Calculated properties

| compound | symmetry | functional | result |
|---|---|---|---|
| hexagonal Co2AsTe2 | P63/mmc | r2SCAN | r2SCAN superconducting gap anisotropy on the Fermi surface 113 %; ξ_0 (clean limit, r2SCAN) 828 nm; London magnetic penetration depth of the defect-free crystal from r2SCAN 76 nm; λ⟨ω²⟩ (r2SCAN) 138 meV²; ω_log (r2SCAN) 13.4 meV |
| hexagonal Zr2ReTc3 | P63/mmc | r2SCAN | r2SCAN superconducting gap anisotropy on the Fermi surface 27 %; ξ_0 (clean limit, r2SCAN) 18 nm; London magnetic penetration depth of the defect-free crystal from r2SCAN 71 nm; λ⟨ω²⟩ (r2SCAN) 282 meV²; ω_log (r2SCAN) 12.9 meV |
| cubic Li2PdBi | F-43m | r2SCAN | r2SCAN superconducting gap anisotropy on the Fermi surface 22 %; ξ_0 (clean limit, r2SCAN) 742 nm; London magnetic penetration depth of the defect-free crystal from r2SCAN 42 nm; λ⟨ω²⟩ (r2SCAN) 135 meV²; ω_log (r2SCAN) 8.0 meV |
| MoRh2Zn | P4/mmm | r2SCAN | r2SCAN superconducting gap anisotropy on the Fermi surface 175 %; ξ_0 (clean limit, r2SCAN) 390 nm; London magnetic penetration depth of the defect-free crystal from r2SCAN 37 nm; λ⟨ω²⟩ (r2SCAN) 179 meV²; logarithmic average phonon frequency ω_log 17.1 meV |